r2SCAN on HSE06 geometries predicts that the (O<sub>i</sub>–Zr<sub>Si</sub>) defect complex in quartz (SiO<sub>2</sub>) in P3<sub>2</sub>21, No. 154 (charge +1, spin 1/2, about C1 symmetry, nucleus: O with 1 Si at 1.61 Å and 1 Zr at 1.92 Å, 2.63 Å from the atom with the most spin) (remark: in a test radical the isotropic part was over 25% off the all-electron value) has a ¹⁷O isotropic hyperfine coupling constant of -4.67 MHz and an A<sub>dip</sub>(¹⁷O) (A∥ = A<sub>iso</sub> + 2A_dip) of -4.82 MHz.

DD-PBE0 on HSE06 geometries predicts that the (Ta<sub>Hf</sub>–Mg<sub>Hf</sub>) defect complex in HfO<sub>2</sub> in Pca2<sub>1</sub>, No. 29 (charge 0, spin 1/2, about C1 symmetry, nucleus: O with 3 Hf at 2.01 to 2.22 Å, 2.58 Å from the atom with the most spin) (remark: this charge is never the stable one; the electron may be partly the host's own) has a ¹⁷O isotropic hyperfine coupling constant of -12.4 MHz, an A<sub>dip</sub>(¹⁷O) (A∥ = A<sub>iso</sub> + 2A_dip) of -12.8 MHz, an eQV_zz/h at the ¹⁷O nucleus of 1.89 MHz and a Voronoi spin population of the atom of 0.073 electrons.